Calculations on Cd substituting for In in InAl5P3Sb3 [P3m1] (1 in 4) with r2SCAN+rVV10 yield a substitutional energy of 0.0 eV. With GGA-PBEsol, we obtain for Cd substituting for Si in FeSi-type RuSi [P213] (1 in 16) a theoretical energy gap between occupied and unoccupied states of 0.000 eV.